Computed values

Task: estimate the PBE0-D3(BJ) result for the gas-phase reaction SiMe3(OMe) → SiHMe3 + HCHO (remark: not checked against measurements).
Answer: reaction enthalpy at 298 K 195.4 kJ/mol and reaction entropy at 298 K and 1 bar 145 J/(mol K)